DFT results

SOGGA run on YRhCd4 [F-43m, No. 216] finished: E_form = -0.18 eV/atom
MS-B86bl run on Sc2ZrN3 [Immm, No. 71], (001) face, 14.3 Å film finished: density of electronic states g(E) within roughly 0.2 eV on either side of the Fermi level = 0.281 states/eV per atom
r²SCAN run on Ba2Au3Zn4Ge [P-4m2] finished: E_form = -0.49 eV/atom
LDA run on UAsSb [P4/nmm], neutral U vacancy, 24-atom cell (remark: doubtful) finished: total magnetization of the cell = 3.037 Bohr magnetons
vdW-DF3-opt2 run on GaAlBAs3 [Imm2, No. 44], (100) face, 3.8 Å film finished: CBM depth below vacuum = 3.88 eV
PET-MAD-S 1.6 (machine-learned potential) run on FrZnBi [P-6m2, No. 187] finished: lowest zone-center optical phonon frequency (negative if imaginary) = 27.41 cm⁻¹
HSE run on CuInCrS4 [Imma, No. 74], neutral indium monovacancy, 28-atom cell, from the pure elements (remark: doubtful: it includes the strain energy of another functional's geometry) finished: E_f = 4.27 eV
GGA-PBEsol run on Ti3Ta2NbRu6 [I4/mmm], neutral Ta-on-Ti antisite (site 1 of 2), 24-atom cell, from the pure elements finished: E_f = 1.12 eV
HSEsol run on manganese ditelluride [P-3m1, No. 164], nanosheet, 1 layer finished: calculated band gap Eg = 0.00 eV
r²SCAN+D4 run on K2ZnO2 [Ibam, No. 72], neutral krypton interstitial defect, 30-atom cell, from the pure elements finished: E_f = 2.98 eV
SevenNet-l3i5 (machine-learned potential) run on Hf2Ti2Ni4SiGe3 [Cm] finished: volume per atom = 15.7 Å³/atom
r²SCAN run on IrCu [C2/m], (100) surface, 17.1 Å film finished: mean nearest-neighbor separation = 2.559 angstrom, extent of the slab's atomic coordinates along the surface normal = 15.18 angstrom, shortest interatomic distance d_min = 2.531 angstrom
r²SCAN run on FeGeOSe [Pca21, No. 29], nanosheet, 2 layers (remark: not the ground state; doubtful: the cells may differ in a second way, such as a distortion that only some of them made, so their differences needn't come from the stated change) finished: maximum spin magnetic moment on a single atom = 3.480 Bohr magnetons
r²SCAN run on Ba2Hf3O8 [C2/m, No. 12] finished: volume per atom = 16.3 Å³/atom
GGA-PBEsol run on Ti12C3ON2 [Cmm2, No. 35] finished: polycrystalline transverse sound velocity = 5.051 km/s, θD^el = 721.1 K
HSE run on Hf5ZrRu6 [Cmmm, No. 65], (010) face, 20.5 Å film (remark: doubtful: it includes the strain energy of another functional's geometry) finished: E_surf = 2.63 J/m^2
r²SCAN run on CrAl [P4/nmm, No. 129], (110) face, 12.6 Å film finished: mean nearest-neighbor separation = 2.433 angstrom, extent of the slab's atomic coordinates along the surface normal = 10.82 angstrom, shortest interatomic distance d_min = 2.253 angstrom
r²SCAN+SOC run on Si4CGe3 [I-42m, No. 121], (100) face, 10.5 Å film finished: calculated lowest direct bandgap = 0.306 eV
GW (G0W0@PBEsol) run on MgSnP2O8 [C2/m, No. 12], lead substituting for tin, 1 in 4 finished: calculated largest energy gap near the Fermi level = 3.836 eV, calculated occupied-unoccupied gap = 3.836 eV
r²SCAN+SOC run on Pt5Al [Cmmm, No. 65], (010) face, 5.8 Å film finished: E_surf = 1.84 J/m^2
r²SCAN run on Zr6B2CS3 [P-1, No. 2], neutral antisite carbon on the boron sublattice, 36-atom cell, from the pure elements finished: E_f = -0.63 eV
rev-vdW-DF2 run on zirconium trisulfide [P21/m, No. 11], nanosheet, 2 layers finished: IP = 6.13 eV
r²SCAN+SOC run on fluorite-type mercuric fluoride, (110) face, 9.8 Å film (remark: doubtful: it includes the strain energy of another functional's geometry) finished: E_surf = 0.53 J/m^2
r²SCAN run on LaRuSbO6 [P312, No. 149], chromium substituting for ruthenium, 1 in 6 finished: energy of substitution = -3.68 eV